Computed values

We ran GW (G₀W₀@PBEsol) on a neutral vacancy on the O sublattice (VO) (site 5 of 5) in monoclinic Sc2HfSiO7 (Cm) (supercell of 44 atoms) and found that its calculated ε(lowest unoccupied) − ε(highest occupied) is 3.491 eV.
When a Sc dopant on a Ta site (ScTa) in monoclinic LaTaO4 (site fraction 1/4) is calculated with SCAN0, the calculated ε(lowest unoccupied) − ε(highest occupied) is 3.047 eV, the net magnetic moment of the simulation cell (spin only) is 2 Bohr magnetons and the largest atomic spin magnetic moment is 0.708 Bohr magnetons.